DFT results

We ran HSE06 on r2SCAN geometries on an O atom (bonded to 1 In and 3 Zn; 3.35 Å from the defect) at an O vacancy (charge 0; the missing O was bonded to 3 In; nearest metals In at 1.7 Å, In at 1.9 Å, In at 2.0 Å, Zn at 3.1 Å and Zn at 3.4 Å) in amorphous InGaZnO4 with a low mass density of 4.75 g cm⁻³ (remark: such values missed their lab check; a learned potential made the glass) and found that its quadrupole coupling C_Q of ¹⁷O is -1.24 MHz.